Ba2CuO3 (C2/m) by LDA → density of states within about 0.4 eV of the Fermi energy 0.138 states/eV per atom
monoclinic ZrGeO4 (C2/c, monoclinic), Na on the Zr site (NaZr), 1 in 4 by PBEsol+SOC → total spin moment per cell 2.999 μ_B, largest on-site spin moment 0.508 μ_B, maximum magnitude of the site-projected orbital moment 0.004 μ_B
tetragonal Cs2HfBr4ClI (I4mm, tetragonal) by HSE → hole eff. mass (directional harmonic avg.) 0.991 m0, formation energy referenced to the I4mm phases of Cs2HfBr5I and Cs2HfCl5I 0.855 meV per atom
orthorhombic BaSrCa2Bi2S (Fmm2, orthorhombic) by HSE → calculated band gap 1.2 eV